DFT results

DFT-r2SCAN predicts that a B atom occupying a Be lattice site neighboring a missing Be atom in wurtzite beryllia in P6_3mc (in its lowest form at each charge) (remark: not checked against measurements) has a transition level above valence band (0/-1) of 1.31 eV, a pressure coefficient of the transition level's height above the valence band (0/-1) of 8 meV/GPa and a pressure coefficient of the transition level's depth below the conduction band (0/-1) of 41 meV/GPa.
HISS gives a Mg atom occupying a Ga lattice site neighboring a missing Ga atom in wurtzite gallium(III) nitride in P6_3mc (net spin 3 μB at charge -1 and 2 μB at charge -2) (remark: the spin is unsure; the pair isn't bound at some charges; such values missed their lab check) an emission width at 0 K (electron capture at charge -1) of 0.44 eV and an emission width at 0 K (hole capture at charge -2) of 0.41 eV.
ωB97M-V/C-PCM//B3LYP-D4 gives the reaction CH3COOH + Si(OH)(NHSiH3)3 → Si(OH)(NHSiH3)2(OC(O)(CH3)) + SiH3(NH2) in aqueous solution (undissociated molecules at 1 mol/L in pure water, no explicit solvent) (remark: checked against only a few measurements) a Gibbs energy of reaction at 25 °C of -19.3 kJ/mol.
rev-vdW-DF2//r2SCAN+rVV10 predicts that the etch step (*O)3SiF + HF(g) → (*O)2SiF2 + *OH (HF breaking the Si-O back bond, with a neighbouring group of the surface as the proton's relay) on amorphous SiO2 with 1.4 × 10¹⁴ free OH groups/cm² (at the Si that starts bonded to F at 1.58, O at 1.62, O at 1.64 and O at 1.66 Å, whose 1.62 Å bond breaks, 1.45 nm² cell) (remark: not checked against measurements; one patch of a glass that a learned potential made; one site of one small amorphous model; the surface is metastable, as it has a lower form) has a reaction energy (from the separated reactants to the product, at the best site found) of -1.69 eV.
DFT-r2SCAN gives an O atom (bonded to 2 In, 1 Ga and 1 Zn; 2.75 Å from the defect) at an O vacancy holding two H (charge 0; as two H on metals; the missing O was bonded to 1 In and 3 Zn; nearest metals Zn at 1.8 Å, In at 1.9 Å, Zn at 2.0 Å, Zn at 3.2 Å and Zn at 3.2 Å) in amorphous InGaZnO4 of low density (4.75 g/cm³) (remark: such values missed their lab check; a learned potential made the glass; includes a lasting rearrangement of the glass) a quadrupole coupling C_Q of ¹⁷O of 3.42 MHz and a field-gradient asymmetry η of 0.28.
r2SCAN+rVV10//rev-vdW-DF2 gives CH3CHO adsorbed on the Ir(100) surface (remark: the same calculation in rev-vdW-DF2 missed its lab check; some starts fell apart, so it may be short-lived) an adsorption energy (negative if bound) of -1.40 eV and a formation energy (against CH4(g), H2O(g) and H2(g)) of 1.47 eV.
DFT-r2SCAN gives a Zn atom (bonded to 4 O; 3.31 Å from the defect) at an O vacancy (charge +2; the missing O was bonded to 4 Zn; nearest metals Zn at 1.7 Å, Zn at 2.4 Å, Zn at 2.7 Å, Zn at 2.9 Å and In at 3.1 Å) in amorphous In-Zn oxide (In:Zn = 1:5) (remark: not checked against measurements; a learned potential made the glass; includes a lasting rearrangement of the glass; without the cell's charged background, about 0.2 eV higher per unit of positive charge; with the core hole its sign may differ) an initial-state Zn 1s binding-energy shift (relative to its element's mean in the defect-free film) of -0.30 eV and an initial-state Zn 1s binding-energy shift (relative to the same atom without the defect) of -0.01 eV.
r2SCAN on r2SCAN+rVV10 geometries predicts that an O atom (in O3Ru; bonded to Ru, and to 2 Si of the surface) of reacted RuO4 (split into O2Ru (on Ge and Si), O (on Si) and O (on Ge and Si)) on Si0.5Ge0.5(100), with OH on each dimer's Si and H on its Ge, on alternate sides of the row (coverage 0.82 per nm²) (remark: one random arrangement of the alloy; other products may be lower) has a Bader charge of O (ground state) of -1.58 e, a Bader charge of O (with the core hole, counting its charge) of -0.98 e and an adsorbate's gain of Bader electrons with the core hole (which overstates the charge transfer) of 0.34.
r2SCAN+rVV10 gives a freestanding (10-10)-oriented α-Ga2O3 (corundum structure, R-3c) film 10 cation layers thick (indexed on a 5.0 × 5.0 × 13.4 Å cell, with 3 HF taken up on each face per 67 Å² cell) (remark: not checked against measurements; sensitive to the arrangement of H) a magnitude of the difference between its faces' vacuum levels of 0.00 eV.
r2SCAN-D4//ωB97X-D3(BJ) predicts that the gas-phase reaction Hf(MeCp)2(CH3)2 + SiH3OSiOSiH3 → Hf(Si(CH3)(OSiH3)2)(MeCp)2(CH3) (second reactant: a molecular model of a twofold Si, which is a silylene; surface modeled: silica) (remark: not checked against measurements) has a reaction enthalpy at 298 K of -179.9 kJ/mol.
PBEsol on r2SCAN geometries gives Be migration by the vacancy mechanism in HfB2 in P6/mmm (on Hf's site, paired with a vacancy of Hf) (remark: not checked against measurements; may not be converged with the cell's size) a solute-vacancy binding energy (positive if they attract) of 0.07 eV.
r2SCAN ΔSCF predicts that an In atom (with a share of the trapped electrons; neighbours O at 2.18, 2.20, 2.23 and 2.27 Å; nearest metal Ga at 2.64 Å; 2.55 Å from the defect) at interstitial H (charge -1; as a hydroxyl; nearest metals In at 2.6 Å, In at 2.8 Å, In at 2.8 Å, In at 2.8 Å and Ga at 2.8 Å) in In-Ga-O in the amorphous phase (In:Ga at. ratio 2:1) (remark: not checked against measurements; a learned potential made the glass; metals trap two of the electrons, and in HSE06 such forms are almost never as stable as charge +1; includes a lasting rearrangement of the glass; without the cell's charged background, about 0.2 eV higher per unit of positive charge) has a core-level In 3d binding-energy shift (relative to its element's mean in the defect-free film) of 0.11 eV.
r2SCAN+rVV10 predicts that polar o-phase (Pca21) Hf0.75Zr0.25O2 containing uncompensated O vacancies at a site concentration of 6.25% (stress-free, one quasi-random Hf24Zr8O60 cell, uniform polarization reversal with the polar and spacer layers swapping roles) (remark: not checked against measurements; an electronic state is unsure) has a spontaneous polarization (half the charge switched along c) of 55.4 μC/cm².
DFT-PBEsol predicts that a 4-atom Zn cluster on the bare InP(110) surface (lowest form found, unreacted with the surface) (remark: the same calculation in r2SCAN+rVV10 missed its lab check; may include a change of the surface itself; the intact adatom is only metastable; the flat form isn't level) has an energy to detach one atom as an isolated adatom of -0.26 eV.
DFT-r2SCAN predicts that a Zn atom (bonded to 4 O; 3.93 Å from the defect) at an O vacancy (charge 0; the missing O was bonded to 1 Ga and 2 Zn; nearest metals Ga at 1.4 Å, Zn at 1.5 Å, Zn at 1.8 Å, Ga at 3.3 Å and Ga at 3.4 Å) in Ga-Zn-O in the amorphous phase (Ga:Zn at. ratio 1:1) (remark: not checked against measurements; a learned potential made the glass; with the core hole its sign may differ) has an initial-state Zn 1s binding-energy shift (relative to its element's mean in the defect-free film) of 0.10 eV and an initial-state Zn 1s binding-energy shift (relative to the same atom without the defect) of -0.01 eV.
r2SCAN on r2SCAN+rVV10 geometries predicts that a surface Ta atom (bonded to H and 10 Ta, and to F of the adsorbate; level with the adsorbate-free surface's top heavy atom) beside reacted HF (split into F (on Ta) and H (on Ta)) on bare Ta(110) (coverage 0.81 per nm²) (remark: other products may be lower) has a Bader charge of Ta (ground state) of 0.33 e and a Bader charge of Ta (with the core hole, counting its charge) of -0.35 e.